DFT results

gas-phase dissociation Ti(NH2)2(NMe2)2 → Ti(NH2)(NMe2)2 + NH2 / PBE0-D3(BJ)//ωB97X-D3(BJ) (remark: not checked against measurements) / bond dissociation energy at 0 K: 3.64 eV